Relaxed structures from a DFT study of the Sb vacancy at the Al core of the 30° Shockley partial in AlSb (F-43m)

They can include metastable forms and reference structures, such as a clean host or a free molecule. Learned potentials proposed many of the starting structures, and made any amorphous part.

The defect in the perfect supercell (Al288Sb287, charge -2, net moment 1 μB), relaxed in r2SCAN:
575
Lattice="22.7057 -21.4071 0 22.7057 21.4071 0 0 0 17.4789" pbc="T T T"
Al 34.054 -10.68 2.143
Sb 34.026 -8.005 2.132
Al 36.558 -7.14 2.141
Al 21.438 -17.837 2.18
Sb 21.44 -15.161 2.182
Sb 29.011 -15.158 2.178
Al 16.394 -14.268 2.181
Al 23.964 -14.268 2.181
Sb 16.396 -11.591 2.182
Sb 23.965 -11.593 2.183
Sb 31.531 -11.585 2.17
Al 11.348 -10.7 2.181
Al 18.92 -10.7 2.183
Al 26.493 -10.703 2.179
Sb 11.352 -8.023 2.18
Sb 18.927 -8.023 2.182
Sb 26.486 -8.027 2.189
Al 13.877 -7.131 2.182
Al 21.455 -7.135 2.183
Al 29.016 -7.145 2.18
Sb 6.305 -4.458 2.18
Sb 13.879 -4.455 2.181
Sb 21.456 -4.458 2.182
Sb 29.021 -4.465 2.182
Sb 36.57 -4.459 2.169
Al 8.828 -3.563 2.18
Al 16.404 -3.563 2.182
Al 23.988 -3.575 2.179
Al 31.545 -3.568 2.179
Al 39.09 -3.572 2.173
Sb 1.259 -0.891 2.18
Sb 8.83 -0.889 2.18
Sb 16.401 -0.886 2.181
Sb 23.977 -0.897 2.182
Sb 31.535 -0.888 2.188
Sb 39.098 -0.892 2.178
Al 3.781 0.004 2.18
Al 11.353 0.008 2.18
Al 18.927 0.004 2.181
Al 26.506 -0.014 2.179
Al 34.059 -0.003 2.178
Al 41.618 -0.001 2.179
Sb 3.782 2.679 2.18
Sb 11.351 2.681 2.179
Sb 18.92 2.681 2.179
Sb 26.494 2.667 2.181
Sb 34.056 2.677 2.182
Sb 41.622 2.677 2.18
Al 6.306 3.577 2.179
Al 13.872 3.585 2.176
Al 21.446 3.569 2.18
Al 29.017 3.559 2.181
Al 36.577 3.569 2.18
Sb 21.439 6.246 2.178
Sb 29.011 6.239 2.181
Sb 36.577 6.248 2.181
Sb 13.863 6.26 2.167
Al 23.963 7.133 2.18
Al 31.532 7.136 2.181
Al 8.829 7.151 2.174
Al 16.384 7.157 2.17
Sb 16.368 9.833 2.153
Sb 23.959 9.811 2.178
Sb 31.531 9.814 2.18
Al 18.896 10.711 2.17
Al 26.482 10.702 2.18
Sb 18.902 13.386 2.166
Sb 26.485 13.379 2.179
Al 21.426 14.271 2.175
Al 29.007 14.274 2.18
Sb 21.439 16.948 2.178
Al 23.96 17.84 2.179
Sb 12.597 9.831 4.345
Sb 15.113 13.389 4.344
Sb 22.703 -18.729 4.365
Al 25.226 -17.834 4.365
Sb 17.656 -15.161 4.366
Sb 25.227 -15.159 4.366
Al 20.179 -14.268 4.366
Al 27.753 -14.264 4.365
Sb 12.61 -11.592 4.366
Sb 20.181 -11.592 4.367
Sb 27.753 -11.59 4.367
Al 15.134 -10.699 4.366
Al 22.708 -10.701 4.369
Al 30.282 -10.699 4.363
Sb 15.14 -8.023 4.367
Sb 22.709 -8.025 4.373
Sb 30.276 -8.025 4.375
Al 10.089 -7.132 4.365
Al 17.666 -7.132 4.368
Al 25.239 -7.14 4.379
Al 32.806 -7.142 4.366
Sb 10.092 -4.456 4.365
Sb 17.669 -4.456 4.366
Sb 25.24 -4.462 4.372
Sb 32.795 -4.463 4.373
Sb 40.356 -4.458 4.361
Al 5.042 -3.564 4.365
Al 12.616 -3.562 4.365
Al 20.197 -3.568 4.369
Al 27.771 -3.581 4.375
Al 35.318 -3.577 4.362
Sb 5.045 -0.889 4.365
Sb 12.616 -0.887 4.365
Sb 20.19 -0.89 4.366
Sb 27.759 -0.901 4.372
Sb 35.316 -0.895 4.366
Sb 42.883 -0.891 4.364
Al 7.567 0.007 4.365
Al 15.139 0.01 4.364
Al 22.718 -0.005 4.369
Al 30.282 -0.007 4.378
Al 37.836 -0.004 4.364
Al 45.404 0.001 4.365
Sb 7.567 2.682 4.365
Sb 15.134 2.686 4.362
Sb 22.709 2.673 4.365
Sb 30.274 2.673 4.372
Sb 37.838 2.676 4.365
Al 10.091 3.58 4.363
Al 17.657 3.58 4.362
Al 25.235 3.559 4.368
Al 32.796 3.565 4.368
Al 40.359 3.568 4.365
Sb 25.227 6.238 4.364
Sb 32.793 6.245 4.366
Sb 10.087 6.253 4.362
Sb 17.649 6.256 4.356
Al 20.174 7.142 4.361
Al 27.75 7.13 4.367
Al 35.315 7.138 4.366
Al 12.608 7.157 4.356
Sb 20.166 9.818 4.356
Sb 27.747 9.809 4.364
Al 15.122 10.715 4.353
Al 22.691 10.704 4.361
Al 30.268 10.705 4.365
Sb 22.695 13.381 4.36
Sb 30.272 13.382 4.364
Al 17.638 14.271 4.355
Al 25.218 14.272 4.363
Sb 25.225 16.948 4.364
Al 20.171 17.838 4.362
Al 34.057 -10.688 6.548
Sb 11.351 -8.024 6.55
Al 36.567 -7.138 6.546
Sb 6.306 -4.457 6.549
Sb 13.879 -4.455 6.55
Al 8.829 -3.562 6.549
Al 16.404 -3.564 6.55
Al 39.092 -3.573 6.55
Sb 1.258 -0.89 6.549
Sb 8.83 -0.887 6.549
Sb 16.402 -0.888 6.547
Al 3.78 0.005 6.55
Al 11.353 0.009 6.549
Al 18.927 0.005 6.55
Al 41.618 -0.001 6.55
Sb 11.351 2.683 6.549
Sb 18.92 2.681 6.546
Al 13.872 3.584 6.547
Al 21.446 3.569 6.549
Sb 21.439 6.245 6.545
Sb 13.865 6.26 6.546
Al 16.389 7.149 6.546
Al 23.963 7.134 6.548
Sb 16.381 9.824 6.545
Sb 23.959 9.811 6.545
Sb 31.53 9.814 6.55
Al 18.905 10.709 6.545
Al 26.482 10.703 6.547
Sb 18.904 13.385 6.544
Sb 26.487 13.38 6.546
Al 21.428 14.272 6.546
Al 29.009 14.274 6.548
Sb 21.438 16.949 6.548
Al 23.959 17.84 6.548
Al 21.439 -17.837 6.55
Sb 21.442 -15.16 6.551
Sb 29.012 -15.157 6.552
Al 16.393 -14.269 6.551
Al 23.967 -14.266 6.552
Sb 16.395 -11.592 6.551
Sb 23.97 -11.591 6.553
Sb 31.532 -11.587 6.556
Al 11.348 -10.7 6.55
Al 18.919 -10.7 6.551
Al 26.499 -10.701 6.559
Sb 18.927 -8.023 6.555
Sb 26.506 -8.026 6.563
Sb 34.043 -8.016 6.585
Al 13.876 -7.131 6.55
Al 21.457 -7.135 6.562
Al 29.042 -7.147 6.587
Sb 21.458 -4.458 6.556
Sb 29.026 -4.469 6.565
Sb 36.572 -4.459 6.554
Al 23.99 -3.576 6.565
Al 31.557 -3.591 6.585
Sb 23.977 -0.897 6.556
Sb 31.54 -0.906 6.562
Sb 39.098 -0.893 6.551
Al 26.507 -0.017 6.565
Al 34.059 -0.009 6.557
Sb 3.783 2.68 6.55
Sb 26.494 2.665 6.555
Sb 34.055 2.673 6.552
Sb 41.623 2.677 6.55
Al 6.306 3.577 6.55
Al 29.017 3.557 6.561
Al 36.576 3.566 6.551
Sb 29.01 6.238 6.553
Sb 36.577 6.245 6.55
Al 8.831 7.15 6.551
Al 31.531 7.137 6.551
Al 22.7 -21.405 8.734
Sb 22.703 -18.729 8.735
Al 25.226 -17.834 8.735
Sb 17.656 -15.16 8.735
Sb 25.228 -15.159 8.736
Al 20.179 -14.268 8.735
Al 27.753 -14.26 8.739
Sb 12.61 -11.592 8.735
Sb 20.18 -11.591 8.735
Sb 27.757 -11.588 8.743
Al 15.133 -10.699 8.735
Al 22.706 -10.699 8.737
Sb 15.137 -8.023 8.735
Sb 22.727 -8.023 8.744
Al 10.088 -7.132 8.734
Al 17.662 -7.132 8.737
Sb 10.091 -4.456 8.734
Sb 17.665 -4.455 8.736
Sb 25.257 -4.466 8.749
Sb 40.357 -4.457 8.737
Al 5.042 -3.564 8.733
Al 12.615 -3.563 8.734
Al 20.192 -3.566 8.739
Sb 5.045 -0.889 8.734
Sb 12.615 -0.888 8.733
Sb 20.187 -0.889 8.736
Sb 27.767 -0.915 8.749
Sb 35.315 -0.899 8.742
Sb 42.884 -0.891 8.734
Al 7.567 0.007 8.734
Al 15.14 0.005 8.732
Al 22.715 -0.003 8.74
Al 37.833 -0.004 8.738
Sb 7.568 2.68 8.735
Sb 15.137 2.678 8.727
Sb 22.706 2.675 8.735
Sb 30.278 2.655 8.743
Sb 37.838 2.676 8.736
Al 10.09 3.581 8.735
Al 17.659 3.576 8.732
Al 25.232 3.563 8.738
Al 32.794 3.566 8.737
Al 40.359 3.569 8.735
Sb 25.225 6.241 8.734
Sb 32.792 6.245 8.734
Sb 10.086 6.253 8.738
Sb 17.653 6.251 8.73
Al 20.177 7.139 8.731
Al 27.748 7.134 8.736
Al 35.315 7.138 8.735
Al 12.606 7.159 8.736
Sb 12.592 9.834 8.745
Sb 20.173 9.815 8.73
Sb 27.745 9.812 8.733
Al 15.116 10.719 8.735
Al 22.696 10.704 8.731
Al 30.268 10.706 8.734
Sb 15.111 13.393 8.743
Sb 22.703 13.38 8.726
Sb 30.271 13.382 8.734
Al 17.637 14.273 8.735
Al 25.224 14.272 8.73
Sb 25.226 16.949 8.732
Al 20.171 17.838 8.733
Al 30.289 -10.691 8.757
Sb 30.288 -8.02 8.784
Al 25.267 -7.144 8.766
Sb 32.796 -4.474 8.781
Al 27.799 -3.601 8.781
Al 35.314 -3.585 8.755
Al 30.296 -0.032 8.765
Al 32.833 -7.16 8.851
Al 21.438 -17.837 10.919
Sb 21.44 -15.16 10.919
Sb 29.012 -15.16 10.922
Al 16.394 -14.267 10.919
Al 23.964 -14.267 10.921
Sb 16.396 -11.59 10.92
Sb 23.963 -11.592 10.919
Sb 31.524 -11.581 10.95
Al 11.348 -10.7 10.92
Al 18.92 -10.699 10.92
Al 26.489 -10.696 10.93
Al 34.037 -10.632 10.938
Sb 11.351 -8.023 10.92
Sb 18.925 -8.023 10.92
Sb 26.546 -8.025 10.944
Al 13.875 -7.131 10.92
Al 21.453 -7.135 10.923
Al 36.511 -7.139 10.934
Sb 6.305 -4.458 10.919
Sb 13.877 -4.455 10.92
Sb 21.455 -4.458 10.922
Sb 36.567 -4.453 10.947
Al 8.828 -3.564 10.919
Al 16.402 -3.563 10.921
Al 23.988 -3.576 10.929
Al 39.08 -3.572 10.922
Sb 1.259 -0.89 10.918
Sb 8.829 -0.89 10.919
Sb 16.4 -0.887 10.919
Sb 23.977 -0.896 10.923
Sb 31.552 -0.945 10.943
Sb 39.101 -0.891 10.921
Al 3.781 0.004 10.919
Al 11.352 0.006 10.918
Al 18.925 0.004 10.921
Al 26.507 -0.013 10.929
Al 34.052 -0.001 10.929
Al 41.618 0 10.919
Sb 3.782 2.678 10.92
Sb 11.351 2.679 10.918
Sb 18.92 2.681 10.918
Sb 26.493 2.668 10.922
Sb 34.055 2.679 10.918
Sb 41.623 2.679 10.919
Al 6.305 3.576 10.92
Al 13.875 3.572 10.912
Al 21.445 3.569 10.92
Al 29.017 3.561 10.922
Al 36.576 3.57 10.92
Sb 13.872 6.241 10.909
Sb 21.439 6.246 10.918
Sb 29.01 6.241 10.919
Sb 36.578 6.248 10.919
Al 16.389 7.15 10.915
Al 23.963 7.135 10.919
Al 31.532 7.137 10.92
Al 8.826 7.162 10.923
Sb 16.381 9.823 10.92
Sb 23.96 9.812 10.917
Sb 31.531 9.814 10.919
Al 18.904 10.708 10.914
Al 26.482 10.704 10.918
Sb 18.924 13.384 10.908
Sb 26.485 13.38 10.918
Al 21.441 14.272 10.911
Al 29.007 14.273 10.919
Sb 21.442 16.949 10.917
Al 23.961 17.84 10.917
Sb 29.074 -4.503 10.953
Sb 33.984 -7.97 11.126
Al 29.122 -7.201 11.074
Al 31.632 -3.648 11.069
Sb 22.699 -18.732 13.104
Al 25.22 -17.839 13.104
Sb 17.658 -15.155 13.104
Sb 25.22 -15.168 13.104
Al 20.181 -14.265 13.105
Al 27.742 -14.269 13.105
Sb 12.611 -11.591 13.105
Sb 20.181 -11.59 13.105
Sb 27.737 -11.605 13.104
Al 15.134 -10.699 13.105
Al 22.707 -10.7 13.106
Al 30.229 -10.613 13.112
Sb 15.138 -8.022 13.105
Sb 22.713 -8.024 13.106
Al 10.088 -7.132 13.105
Al 17.664 -7.132 13.106
Al 25.248 -7.147 13.108
Sb 32.876 -4.766 13.146
Sb 10.091 -4.456 13.104
Sb 17.665 -4.455 13.105
Sb 25.251 -4.466 13.109
Sb 40.363 -4.453 13.102
Al 5.041 -3.566 13.104
Al 12.615 -3.562 13.105
Al 20.192 -3.567 13.107
Al 27.794 -3.596 13.112
Al 35.226 -3.556 13.11
Sb 5.043 -0.891 13.104
Sb 12.614 -0.887 13.104
Sb 20.187 -0.89 13.105
Sb 27.767 -0.909 13.109
Sb 35.325 -0.875 13.103
Sb 42.885 -0.89 13.103
Al 7.566 0.004 13.104
Al 15.138 0.008 13.104
Al 22.715 -0.003 13.107
Al 30.293 -0.013 13.107
Al 37.838 0.009 13.104
Al 45.404 0 13.103
Sb 7.565 2.676 13.104
Sb 15.134 2.682 13.103
Sb 22.707 2.675 13.105
Sb 30.276 2.67 13.106
Sb 37.844 2.687 13.104
Al 10.088 3.577 13.102
Al 17.657 3.577 13.103
Al 25.233 3.563 13.106
Al 32.795 3.568 13.105
Al 40.363 3.576 13.104
Sb 10.084 6.245 13.103
Sb 25.226 6.241 13.104
Sb 32.794 6.247 13.105
Sb 17.651 6.252 13.101
Al 12.608 7.143 13.09
Al 20.174 7.141 13.102
Al 27.749 7.133 13.104
Al 35.316 7.139 13.105
Sb 12.592 9.799 13.086
Sb 20.171 9.816 13.101
Sb 27.746 9.811 13.104
Al 15.098 10.731 13.099
Al 22.694 10.704 13.102
Al 30.269 10.705 13.104
Sb 15.144 13.404 13.084
Sb 22.698 13.381 13.102
Sb 30.271 13.382 13.104
Al 17.652 14.275 13.089
Al 25.22 14.271 13.103
Sb 25.224 16.948 13.103
Al 20.172 17.839 13.101
Sb 30.593 -7.995 13.151
Al 33.96 -10.621 15.201
Al 29.08 -7.193 15.19
Al 36.472 -7.072 15.198
Al 31.612 -3.615 15.191
Al 21.443 -17.831 15.29
Sb 21.442 -15.157 15.29
Sb 28.994 -15.18 15.288
Al 16.395 -14.267 15.29
Al 23.965 -14.266 15.289
Sb 16.396 -11.59 15.29
Sb 23.963 -11.592 15.292
Sb 31.484 -11.628 15.26
Al 11.349 -10.7 15.29
Al 18.921 -10.699 15.291
Al 26.489 -10.698 15.283
Sb 11.351 -8.023 15.29
Sb 18.925 -8.023 15.291
Sb 26.517 -8.026 15.285
Al 13.876 -7.131 15.29
Al 21.453 -7.135 15.291
Sb 6.305 -4.458 15.289
Sb 13.878 -4.455 15.29
Sb 21.454 -4.458 15.291
Sb 29.062 -4.495 15.281
Sb 36.596 -4.401 15.259
Al 8.828 -3.563 15.29
Al 16.403 -3.563 15.29
Al 23.986 -3.576 15.289
Al 39.101 -3.544 15.285
Sb 1.255 -0.895 15.289
Sb 8.829 -0.889 15.289
Sb 16.4 -0.887 15.29
Sb 23.977 -0.896 15.291
Sb 31.545 -0.919 15.284
Sb 39.114 -0.868 15.288
Al 3.776 -0.003 15.289
Al 11.352 0.008 15.289
Al 18.926 0.004 15.29
Al 26.506 -0.012 15.288
Al 34.054 0 15.283
Al 41.628 0.013 15.289
Sb 3.774 2.669 15.289
Sb 11.35 2.681 15.288
Sb 18.92 2.681 15.288
Sb 26.493 2.669 15.29
Sb 34.056 2.681 15.291
Sb 41.628 2.688 15.289
Al 6.295 3.562 15.289
Al 13.872 3.582 15.288
Al 21.445 3.569 15.289
Al 29.017 3.562 15.29
Al 36.577 3.571 15.289
Sb 21.439 6.246 15.287
Sb 29.01 6.241 15.29
Sb 36.578 6.249 15.29
Sb 13.864 6.254 15.284
Al 8.806 7.131 15.286
Al 23.963 7.135 15.289
Al 31.532 7.137 15.29
Al 16.384 7.154 15.284
Sb 16.376 9.827 15.279
Sb 23.96 9.812 15.287
Sb 31.531 9.815 15.289
Al 18.898 10.711 15.283
Al 26.482 10.703 15.289
Sb 18.908 13.386 15.283
Sb 26.485 13.38 15.288
Al 21.428 14.27 15.287
Al 29.007 14.274 15.289
Sb 21.437 16.947 15.287
Al 23.957 17.837 15.289
Al 34.136 -8.08 15.392
Al 32.765 -7.116 17.371
Al 27.789 -3.593 17.449
Sb 12.563 9.849 17.405
Al 15.087 10.74 17.446
Sb 15.085 13.415 17.403
Sb 22.702 -18.73 17.475
Al 25.224 -17.836 17.474
Sb 17.656 -15.158 17.475
Sb 25.224 -15.162 17.475
Al 20.179 -14.267 17.475
Al 27.747 -14.264 17.472
Sb 12.611 -11.591 17.475
Sb 20.18 -11.591 17.477
Sb 27.749 -11.591 17.472
Al 15.134 -10.699 17.475
Al 22.706 -10.7 17.476
Al 30.279 -10.693 17.453
Sb 15.138 -8.022 17.475
Sb 22.716 -8.024 17.476
Sb 30.244 -8.02 17.463
Al 10.089 -7.132 17.475
Al 17.664 -7.132 17.476
Al 25.25 -7.142 17.465
Sb 10.091 -4.456 17.474
Sb 17.665 -4.455 17.476
Sb 25.25 -4.464 17.473
Sb 40.359 -4.456 17.467
Sb 32.781 -4.437 17.462
Al 5.041 -3.566 17.474
Al 12.616 -3.562 17.475
Al 20.193 -3.567 17.476
Al 35.312 -3.577 17.451
Sb 5.043 -0.891 17.474
Sb 12.615 -0.887 17.474
Sb 20.188 -0.89 17.475
Sb 27.764 -0.909 17.473
Sb 35.316 -0.892 17.471
Sb 42.885 -0.89 17.474
Al 7.566 0.005 17.475
Al 15.139 0.008 17.474
Al 22.716 -0.004 17.475
Al 30.289 -0.018 17.464
Al 37.834 0.001 17.471
Al 45.405 0.001 17.475
Sb 7.566 2.678 17.474
Sb 15.134 2.683 17.472
Sb 22.707 2.675 17.474
Sb 30.276 2.666 17.474
Sb 37.839 2.681 17.475
Al 10.089 3.58 17.473
Al 17.657 3.578 17.472
Al 25.233 3.562 17.475
Al 32.795 3.568 17.475
Al 40.36 3.571 17.474
Sb 10.085 6.249 17.468
Sb 25.226 6.241 17.474
Sb 32.793 6.247 17.475
Sb 17.65 6.253 17.468
Al 20.174 7.141 17.471
Al 27.749 7.133 17.475
Al 35.316 7.139 17.475
Al 12.6 7.176 17.461
Sb 20.169 9.817 17.468
Sb 27.746 9.811 17.474
Al 22.693 10.704 17.472
Al 30.268 10.705 17.474
Sb 22.698 13.38 17.472
Sb 30.271 13.382 17.474
Al 17.617 14.271 17.46
Al 25.22 14.271 17.473
Sb 25.225 16.947 17.473
Al 20.171 17.838 17.473
